| compound | case | functional | remark | result |
|---|---|---|---|---|
| α-cristobalite SiO₂(101) surface with 4.9 single silanol groups per nm² | N atom (in H3N2Ru; bonded to H, N and Ru; accepting an H bond from O) of the adsorbed product of the step O-Ru(C5H5)* + N2H4 → O-Ru(NHNH2)* + CpH (earlier: RuCp2 binds at O-H and loses Cp as CpH), at a coverage of 0.61/nm² | r²SCAN ΔSCF on r²SCAN+rVV10 geometries | not checked against measurements; the product may have lower forms | chemical shift ΔEb of the nitrogen 1s binding energy relative to nitrogen bonded to 2 hydrogen atoms and to nitrogen in N₂H₄ vapour -0.62 eV; N 1s BE shift due to initial-state effects (ref. N bound to 2 H and N in N₂H₄ vapour) 1.54 eV; N 1s final-state shift vs. N with 2 H and one N as nearest neighbors in N₂H₄ vapor -2.16 eV |
| hydroxylated m-HfO₂(-111) with terminal and bridging OH coverages of 2.3 and 2.3 nm⁻² | N atom (bonded to H, N and C; donating an H bond to O) of intact adsorbed benzotriazole, at a coverage of 0.76/nm² | r²SCAN ΔSCF on r²SCAN+rVV10 geometries | not checked against measurements | core-level N 1s binding-energy shift (relative to N bonded to H, C and N in gaseous benzotriazole) -1.05 eV; initial-state part of the N 1s shift (relative to N bonded to H, C and N in gaseous benzotriazole) 0.26 eV; final-state (screening) part of the N 1s shift (relative to N bonded to H, C and N in gaseous benzotriazole) -1.31 eV |
| β-Si₃N₄(0001) surface with 6.0 NH₂ and 6.0 NH groups per nm² | N atom (in C7H14HfN3; bonded to 2 H, N and Hf; donating an H bond to N) of the adsorbed product of the step N-Hf(C5H5)(NMe2)2* + N2H4 → N-Hf(C5H5)(NMe2)(NHNH2)* + HNMe2 (earlier: HfCp(NMe2)3 binds at N-H and loses NMe2 as HNMe2), at a coverage of 0.67/nm² | r²SCAN ΔSCF on r²SCAN+rVV10 geometries | not checked against measurements; the product may have lower forms | chemical shift ΔEb of the nitrogen 1s binding energy relative to nitrogen bonded to 2 hydrogen atoms and to nitrogen in N₂H₄ vapour -1.31 eV; N 1s BE shift due to initial-state effects (ref. N bound to 2 H and N in N₂H₄ vapour) 0.83 eV; N 1s final-state shift vs. N with 2 H and one N as nearest neighbors in N₂H₄ vapor -2.14 eV |
| SiO₂/Si₃N₄ (model 2) | N atom (bonded to 3 Si at 1.70 to 1.75 Å; 6.5 Å into the amorphous Si3N4 from the interface) in a stack | PBEsol ΔSCF on HSE06 geometries | atoms' shifts narrowly missed their lab check; one small model of the interface | N 1s binding energy shift relative to the average inside the amorphous Si₃N₄ 0.29 eV; initial-state component of the nitrogen 1s chemical shift from the mean peak position inside the amorphous Si₃N₄ 0.32 eV; final-state contribution to the N 1s core-level shift relative to the mean line inside the amorphous Si₃N₄ -0.03 eV |